Simulation summary

amorphous Al2O3 with 7.2 OH per nm², reaction C5H7O2* + H2O → Hacac + OH* at a full inhibitor layer of acetylacetone (enol) (bound by Hacac + OH* → C5H7O2* + H2O; 3.6 per nm²), 1.11 nm² cell; rev-vdW-DF2//r²SCAN+rVV10 (remark: r2SCAN+rVV10 missed its lab check on layers' densities and losses; one patch of a glass that a learned potential made; the slab has a lower form; the top comes before the co-reactant splits); activation barrier (from the adsorbed state) 1.33 eV; transition-state energy (relative to the separated reactants) 0.53 eV
amorphous HfO₂ surface bearing 6.7 OH groups per nm², reaction O-H* + ZrCp(NMe2)3 → O-Zr(C5H5)(NMe2)2* + HNMe2 (ZrCp(NMe2)3 = (cyclopentadienyl)tris(dimethylamido)zirconium) at a full inhibitor layer of aniline (bound by aniline + OH* → C6H6N* + H2O; 4.2 per nm²), 1.19 nm² cell, gas at 10 Pa; transition-state theory on optB88-vdW//r²SCAN+rVV10 (remark: not checked against measurements; a surface atom is drawn up, over an unknown barrier; from a constrained structure, not a true saddle; one patch of a glass that a learned potential made; with estimated vibrations); Arrhenius activation energy of the reaction from the adsorbed state (250 °C) 1.91 eV; log10 of the rate constant of the reaction from the adsorbed state in s⁻¹ (250 °C) -8.7; log10 of the reverse rate constant in s⁻¹ (250 °C) 11.4; log10 of the reaction probability per collision (250 °C) -19.6